DFT results

1. CH3-terminated amorphous SiO2 (4.1 Si-CH3 nm⁻²), C atom (in CHF2; bonded to H and 2 F, and to C of the surface) of reacted CF2 (turned into CHF2 (with H from the slab, on C)), coverage 0.69 per nm²: r²SCAN ΔSCF on r²SCAN+rVV10 geometries (remark: not checked against measurements; one small patch, and a learned potential made the glass; other products may be lower) C 1s chemical shift referenced to the carbon atom bonded to 2 F in the free CF2 molecule -3.61 eV, initial-state part of BE(C 1s) − BE(1s of C bonded to 2 F in CF2 gas) -1.43 eV, final-state component ΔE_final of the C 1s shift from C bonded to 2 F in CF2 gas -2.18 eV
2. Ru(0001), with a full layer of H in fcc hollows, C atom (bonded to 2 N, and to Ru of the surface) of intact adsorbed 1,3-dimethylimidazol-2-ylidene, coverage 0.99 per nm²: PBEsol ΔSCF on r²SCAN+rVV10 geometries (remark: not checked against measurements; at best metastable, as a reacted form is lower) core-level C 1s binding-energy shift (relative to C bonded to 2 N in gaseous IMe, after adding the adsorbate-free surface's work function) 0.94 eV